We ran DFT-HSE06 on Pt₅Fe₄ in I4/mmm, #139 (remark: doubtful: it includes the strain energy of another functional's geometry) and found that its enthalpy of formation is -0.44 eV per atom.

We ran optB88-vdW on Ga₂CuAuLa in P4/nmm, #129 (remark: doubtful: it includes the strain energy of another functional's geometry) and found that its enthalpy of formation is -0.53 eV per atom.

When ordered Cd₀.₂₅Zn₀.₇₅Se₀.₅Te₀.₅ in Cm, #8 is calculated with DFT-r2SCAN, the enthalpy of formation is -0.67 eV per atom.

When TiSnS2Se2 in Imm2 is calculated with r²SCAN-L (remark: doubtful: it includes the strain energy of another functional's geometry), the enthalpy of formation is -0.85 eV per atom.

When BiGa₄Sb₃S₈ in R3̄m, #166 is calculated with DFT-PBEsol, the enthalpy of formation is -0.31 eV per atom.

When PtNiFe₆N₂ in Fm3̄m, #225 is calculated with PET-OMat-S (machine-learned potential), the enthalpy of formation is -0.13 eV per atom.

We ran DFT-r2SCAN on GaAu₅Sc₆ in Cmmm, #65 and found that its enthalpy of formation is -0.85 eV per atom.

We ran PET-OMat-S (machine-learned potential) on Y2Ir6Al3B in P-6m2 and found that its enthalpy of formation is -0.72 eV per atom.